Simulation summary

r2SCAN run on tetragonal GaCo₃Sc₄ (#123) finished: avg. Im ε_inter for λ from 800 to 2500 nm = 18
r2SCAN shifted to the HSE06 gap run on monoclinic PbGeP₂O₈ (#15) finished: direct absorption onset at α = 1 μm⁻¹ = 6.38 eV, calculated absorption onset relative to the band gap = 0.49 eV, direct absorption onset at α = 10 μm⁻¹ = 6.63 eV, direct absorption coefficient at 589 nm = 0.00 per μm, ideal solar cell efficiency η (thickness L = 0.5 μm, direct absorption) = 0.0 %
r2SCAN+rVV10 run on tetragonal LiUO₂(PO₄)·4H₂O (#85) finished: modulus of rigidity = 16.5 GPa, Young's modulus of elasticity = 42.8 GPa, Poisson ratio = 0.30, crystallographic density Dx = 3.47 g/cc, B = 33.3 GPa, universal anisotropy factor AU = 3.0
r2SCAN run on rhombohedral W₂Zn₂SrBa₃O₁₂ (#160) finished: C11 = 247 GPa, C12 = 102 GPa, C13 = 86.1 GPa, C33 = 262 GPa, C44 = 56.0 GPa, C14 = -22.0 GPa
r2SCAN+SOC run on rhombohedral BaCdC₂O₆ (#148) finished: VB spin splitting = 0.00 meV, linear-in-k valence-band spin-splitting parameter = 0.00 eV Å, spin splitting ΔCB = 0.00 meV, SOC-induced spin-splitting parameter α (conduction band) = 0.00 eV Å
r2SCAN+rVV10 run on monoclinic BaTe₆ (#11) finished: average partial charge on barium by Bader partitioning = 1.41 e, average partial charge on tellurium by Bader partitioning = -0.23 e
r2SCAN+rVV10 run on Ba2SrCaTe4 (P2/m) finished: Pugh's ratio B/G = 1.68, longitudinal wave velocity = 3.60 km s⁻¹, transverse acoustic velocity = 2.07 km s⁻¹, mean sound velocity vm = 2.30 km s⁻¹, Debye characteristic temperature = 203 K, minimum phonon thermal conductivity = 0.38 W/m·K
r2SCAN run on monoclinic Pt₂Pd₃Ni₂ (#12) finished: shortest Ni–Pt bond length = 2.59 Å, shortest Ni–Pd bond length = 2.65 Å
r2SCAN run on orthorhombic Zn₃MgO₄ (#31) finished: energy separation between the two highest valence bands = 0.00 eV
r2SCAN run on Mn4Ni15Si (P4/mmm) finished: average atomic basin volume of manganese from Bader analysis = 10.0 Å^3, average atomic basin volume of nickel from Bader analysis = 11.3 Å^3, average atomic basin volume of silicon from Bader analysis = 10.8 Å^3
r2SCAN run on orthorhombic CuSr₂Ge₂Si (#69) finished: C11 = 158 GPa, C12 = 20.0 GPa, C13 = 35.1 GPa, C22 = 101 GPa, C23 = 19.4 GPa, C33 = 157 GPa
r2SCAN run on monoclinic ZnCu₆MgSr₂ (#12) finished: absorptive part of the interband relative permittivity at 3 eV = 5.9, absorptive part of the interband relative permittivity at 5 eV = 3.7
r2SCAN run on tetragonal AgBa₂TeO₆ (#87) finished: C16 = -2.3 GPa
r2SCAN run on monoclinic PtPd₃Zr₄ (#6) finished: DOS at the Fermi level = 0.71 per eV per atom
r2SCAN run on In9GaSn2 (Pmmm) finished: DOS at EF with SOC = 0.41 per eV per atom
r2SCAN run on LaNb2O6 (C2/m) finished: DOS at the Fermi level = 0.078 per eV per atom